Simulation summary

- Mg(NO₃)₂·2H₂O [P2₁/c]: HSE calculated monolayer bandgap E_g 5.64 eV
- CrS₂ (chromium sulfide) [R3m]: HSE calculated monolayer bandgap E_g 1.18 eV
- Br1 Ir1 S1 [Pmmn]: HSE calculated monolayer bandgap E_g 1.33 eV
- F2 O6 Rh1 S2 [P1̄]: HSE calculated monolayer bandgap E_g 3.45 eV
- ZnGeF4 [C2/c]: r2SCAN+rVV10 calculated monolayer bandgap E_g 4.14 eV
- BiTaF₈ (bismuth tantalum fluoride) [P2₁/m]: HSE calculated monolayer bandgap E_g 6.69 eV
- Cu₂SnCl₆ (copper tin chloride) [R3̄]: r2SCAN+rVV10 calculated monolayer bandgap E_g 1.05 eV, calculated monolayer band gap with spin-orbit coupling 0.98 eV
- C₆H₁₈CoHgN₄Sb₂Se₅ [P1̄]: HSE calculated monolayer bandgap E_g 2.19 eV
- Ca2IBr3 [P-3m1]: r2SCAN+rVV10 calculated monolayer bandgap E_g 4.89 eV, calculated monolayer band gap with spin-orbit coupling 4.63 eV
- NbS₂ (niobium sulfide) [P3̄m1]: r2SCAN+rVV10 calculated monolayer bandgap E_g 0.00 eV
- Sb1 Se1 Te1 [C2/m]: HSE calculated monolayer bandgap E_g 1.46 eV
- C₁₀H₈CdCl₂N₂ [Pban]: HSE calculated monolayer bandgap E_g 3.19 eV
- Cl2 F2 In2 V1 [C2/m]: HSE calculated monolayer bandgap E_g 2.35 eV
- SrAu₂SnS₄ (strontium gold tin sulfide) [I222]: HSE calculated monolayer bandgap E_g 3.49 eV
- KAg₂MnBr₈ (potassium silver manganese bromide) [P1̄]: HSE calculated monolayer bandgap E_g 0.17 eV
- Bi2 Ge1 Po4 [R3̄m]: HSE calculated monolayer bandgap E_g 0.77 eV